crystal, space group, case, method, remark, result
amorphous InGaZnO4, -, "O atom (bonded to 1 In and 2 Ga; 3.54 Å from the defect) at interstitial H (charge +1; as a hydroxyl; nearest metals Zn at 2.5 Å, Ga at 2.5 Å, In at 2.6 Å, In at 3.4 Å and In at 3.4 Å)", HSE06 on r2SCAN geometries, such values missed their lab check; a learned potential made the glass, C_Q (e²qQ/h) of ¹⁷O -3.85 MHz
gaseous ZrPhCl3⁻, -, "doublet, anion of: trichloro(phenyl)zirconium", ωB97X-D3(BJ), -, minimum Hirshfeld atomic spin population ρs(Cl) 0.03; maximum Hirshfeld atomic spin population for Cl 0.04
interstitial F in a Ti₃AlC(001)/m-HfO₂(001)/Ti₃AlC(001) stack, -, "7.6 Å from the electrode's outer plane at interface 1, in the monoclinic HfO2, 7.5×10¹³ per cm²", LAK, one site in one model; the defect moves or rebonds away from this site, "electron transfer to the electrode from the defect (QTAIM/Bader), number of electrons -0.31; net Bader charge of the F atom -0.81 e"
ferroelectric orthorhombic HfO₂, -, "vacant O site neighboring an Al substitutional on Hf (Vac_O–Al_Hf), in its lowest form at each charge", DD-r2SCAN, the supercell may bias an open shell's anisotropy; not checked against measurements, "minimum principal component of the elastic dipole tensor for q = 0 (positive = expansive) -17.8 eV; intermediate principal elastic dipole component, charge 0 (sign convention: positive = expansive) -12.0 eV; maximum eigenvalue of the elastic dipole tensor Pij for q = 0 (positive = expansive) -1.8 eV"
amorphous Al₂O₃ surface bearing 7.2 OH groups per nm², -, "reaction O-H* + butanal → O-(butanal·H)*, 1.11 nm² cell", ωB97M-V//r2SCAN+rVV10, r2SCAN+rVV10 missed its lab check on barriers; one patch of a glass that a learned potential made; other bonds change too; the slab has a lower form, ΔE‡ relative to the separated reactants 0.01 eV
alpha-quartz SiO2, P3221, "N on O's site next to P on Si's site, charge +1, spin 1/2, about C1 symmetry", DD-PBE0 on HSE06 geometries, -, total net spin on nitrogen atoms 0.88 electrons; total net spin on oxygen atoms 0.11 electrons; total net spin on phosphorus atoms 0.01 electrons; total net spin on silicon atoms 0.00 electrons
adsorbed Hf(HCl)NCl₃ on Hf/N-terminated HfN(100), -, -, rev-vdW-DF2, the program warned about an electronic state, d_Hf–N of the adsorbed species 1.89 Å
ZrF₄(100) in the β phase, -, "reaction Zr(CH3)* + F* + Al(CH3)3(g) → Zr(CH3)2* + AlF(CH3)2(g) at a top Zr atom (originally bonded to 6 F), 1.54 nm² cell", ωB97M-V//r2SCAN+rVV10, not checked against measurements, ΔE_uptake of the ligand 0.41 eV
Pd₂YSi₂, No. 139, "averaged over orientations, single crystal with fully diffuse surfaces", r2SCAN + a Boltzmann size-effect model, not checked against measurements; its bulk resistivity comes from a calculation that missed its lab check, square-wire resistivity at 295 K and 5 nm linewidth 42.1 micro-ohm cm; square-wire resistivity at 295 K and 10 nm linewidth 29.2 micro-ohm cm; square-wire resistivity at 295 K and 20 nm linewidth 22.7 micro-ohm cm; square-wire resistivity at 295 K and 50 nm linewidth 18.9 micro-ohm cm
reaction Mo((CH3)3CN)2(N(CH3)2)2(g) + 4 SiH2I2(g) → MoSi2(s) + 2 CH3C(CH2)CH3(g) + 2 SiI4(g) + 2 CH3NCH2(g) + 6 H2(g) + N2(g), -, -, ωB97M(2) with measured sublimation enthalpies and rev-vdW-DF2's formation energy of the solid, the same calculation in ωB97M-V missed its lab check, ΔH_298K for the reaction 0.85 eV
adsorbed NHNH on Pt(111), -, -, rev-vdW-DF2, this method missed its lab check on binding energies, "ΔG_ads (harmonic approximation, 200 °C, 10 Pa) -0.29 eV; ΔG_ads (harmonic approximation, 300 °C, 10 Pa) -0.03 eV; ΔG_ads (harmonic approximation, 400 °C, 10 Pa) 0.23 eV"
the reaction CCCCC* → CCC* + C2* on Ru(0001), -, -, harmonic transition-state theory on r2SCAN+rVV10//rev-vdW-DF2, "the same calculation in rev-vdW-DF2 missed its lab check on barriers; the barrier may be too low, as DFT didn't follow the whole path", "log10 of the forward rate coefficient in s⁻¹ at 200 °C 0.2; log10 of the forward rate coefficient in s⁻¹ at 300 °C 2.4; log10 of the forward rate coefficient in s⁻¹ at 400 °C 3.9; log₁₀(k_−1/s⁻¹), reverse step, per site with θ = 1 for each reacting adsorbate, T = 300 °C 0.1"
Si-doped tetragonal ZrO₂ (P42/nmc) with 6.25% of the cation sites substituted, -, "clamped to the polar phase's (111) plane at +1% biaxial strain, in its own lowest orientation, one quasi-random Zr30Si2O64 cell", r2SCAN+rVV10, "the tetragonal cell is distorted, and is tetragonal only on average", mean Bader charge on Si atoms 3.30 e; mean Bader charge on Zr atoms 2.69 e; mean Bader charge on O atoms -1.37 e
monolayer MoS₂ supported by a polar CuBiP₂S₆ monolayer, -, "2×2 on 1×1 cells, the polar layer strained to fit, the polar layer's dipole away from MoS2, which lies on its side without the Cu", HSE06 on r2SCAN+rVV10 geometries, not checked against measurements, Ev(MoS₂) − Ev(polar layer) 0.553 eV; valence-band maximum (VBM) energy of MoS₂ aligned to the vacuum beneath the polar layer -6.007 eV; MoS₂ CB edge vs. vacuum below the polar layer -3.903 eV
gas-phase ion-pair formation e⁻ + Ru(PhEt)(cod) → Ru(cod)⁻ + PhEt⁺ + e⁻, -, "PhEt: ethylbenzene, cod: 1,5-cyclooctadiene", r2SCAN-D4//ωB97X-D3(BJ), not checked against measurements, minimum energy thermochemically required for the reaction at 0 K 10.80 eV
chlorine-terminated Si(110) surface, -, "reaction SiH4(g) + Cl* → H* + SiH3Cl(g) (exchange with a surface group; the two bonds swap partners) at a surface Si atom, 1.25 nm² cell", RPBE//r2SCAN+rVV10, not checked against measurements; includes the strain of a crowded layer, "energy of adsorption before reaction, with negative values for bound states 0.09 eV; reaction energy from separated reactants to separated products -0.83 eV; energy change from separated reactants to products still adsorbed on the surface -0.71 eV; product desorption energy -0.11 eV"
wurtzite-type AlN containing Ge at 18.8% of cation sites and charge-balancing cation vacancies at 6.25% of cation sites, -, "stress-free, one quasi-random Al36Ge9N48 cell, single domain", LDA, not checked against measurements, elastic stiffness C11 344 GPa; elastic stiffness C12 123 GPa; elastic stiffness C13 98 GPa; elastic stiffness C33 324 GPa; elastic stiffness C44 101 GPa
gaseous OsO2Cl2⁺, -, "doublet, cation of: dichlorodioxoosmium", ωB97X-D3(BJ), -, centre-to-ligand Os–O distance 1.657 Å; centre-to-ligand Os–Cl distance 2.165 Å; Cl–Os–Cl interatomic angle 100 deg; Cl–Os–O angle 109 deg; O–Os–O interatomic angle 118 deg
wurtzite Ga0.75Sc0.25N with La on 12.5% of the cation sites, -, "stress-free, one quasi-random Ga30Sc12La6N48 cell", PBEsol, not checked against measurements, "low-frequency dielectric constant for E ⊥ c, clamped cell 13.51; static dielectric tensor component ε33 at fixed strain 17.52"
Ir₄Ba₃Ge₁₆, No. 139, r2SCAN structure, LAK, -, "ρλ along the a axis at constant λ 21.9 ×10⁻¹⁶ Ω m²; resistivity–mean free path product for transport along c, constant-λ approximation 28.9 ×10⁻¹⁶ Ω m²; resistivity × mean free path (constant MFP, based on direction-averaged conductivity) 23.8 ×10⁻¹⁶ Ω m²"
bare tungsten(110), -, "reaction [C4H11OSi]* + Hf(NMe2)4 → NMe2* + [C4H11OSi]Hf(NMe2)3* (Hf(NMe2)4 = tetrakis(dimethylamido)hafnium) at a full inhibitor layer of methoxytrimethylsilane (bound by SiMe3(OMe) → SiC4H11O* + ½ H2; 2.7 per nm²), 1.48 nm² cell, gas at 10 Pa", transition-state theory on r2SCAN+rVV10, not checked against measurements; an unconfirmed saddle; with estimated vibrations, "log10 of the attempt frequency for reaction from the adsorbed state in s⁻¹ at 250 °C 8.5; log10 of the surface reaction rate constant relative to the adsorbed state, k in s⁻¹, T = 250 °C -7.2"
a-InGaZnO (In:Ga:Zn = 1:4:1), -, "O atom (neighbours Ga at 1.99 Å (which has 4 O), In at 2.10 Å (5 O), In at 2.19 Å (6 O), In at 2.23 Å (6 O); 2.78 Å from the defect) at an O vacancy (charge +1; the missing O was bonded to 2 Ga; nearest metals Ga at 1.9 Å, Ga at 2.4 Å, Zn at 2.7 Å, Ga at 2.9 Å and Zn at 3.0 Å)", HSE06 on r2SCAN geometries, a learned potential made the glass; this form is never the stable one in HSE06, s-channel spin population in the atom's projector augmented-wave sphere 0.010 electrons; p-orbital spin population in the atom's PAW sphere 0.048 electrons
B-substituted wurtzite Al₀.₆₇Sc₀.₃₃N (4.17% cation-site substitution), -, "stress-free, one quasi-random Al30Sc16B2N48 cell, uniform polarization reversal through the layered hexagonal structure", HSE06 on r2SCAN+rVV10 geometries, not checked against measurements, ferroelectric switching barrier 113.1 meV per formula unit
amorphous ternary oxide containing gallium and zinc in a mole ratio of 1 to 1, -, "Ga atom (bonded to 4 O; 3.79 Å from the defect) at an O vacancy holding two H (charge 0; as two H on metals; the missing O was bonded to 2 Ga and 1 Zn; nearest metals Ga at 1.8 Å, Zn at 1.9 Å, Ga at 2.2 Å, Zn at 3.2 Å and Ga at 3.2 Å)", r2SCAN, not checked against measurements; a learned potential made the glass; with the core hole its sign may differ, initial-state ΔBE(Ga 1s) vs. the Ga mean in the defect-free film -0.15 eV; initial-state Ga 1s core-level binding energy shift relative to the same atom in the defect-free structure -0.22 eV